| compound | case | method | remark | vibrational frequency in the harmonic approximation [cm^-1] |
|---|---|---|---|---|
| a-SiO<sub>2</sub> with 4.1 surface OH sites per nm² | band of the Si-O stretch of O bonded to Hf and Si (mixed with the symmetric Hf-O stretch of O bonded to Hf and Si; motion of the slab's own bonds; the higher in wavenumber of 2 such; one mode per cell) at the reacting site before the step O-H* + (O)2HfCl2* → (O)3HfCl* + HCl (earlier: HfCl4 binds at O-H and loses Cl as HCl, then the grafted group loses Cl as HCl to another O-H), 1.5 nm² cell | PBEsol | such values missed their lab check in r2SCAN+rVV10; one small patch, and a learned potential made the glass | 1091 |
| otherwise H-passivated (110) surface of Si | band of the antisymmetric Si-H stretch of SiH3 bonded to Si (one mode per cell) at the reacting site after the step Si2H6(g) → Si2H5* + H* (at two bonded surface atoms (bare Ge and bare Ge)), 1.3 nm² cell | rev-vdW-DF2 | the product may have lower forms | 2156 |